Computed values

compound, space group, case, functional, remark, valence band maximum below the vacuum level [eV]
BiInSe2Te, "R3m, rhombohedral", "2D sheet, 2-layer-thick film", HSE06@PBE, doubtful, 5.8
CdHgSeTe (11-20), "P3m1, trigonal", slab thickness = 4.5 Å, DFT-r2SCAN, -, 5.7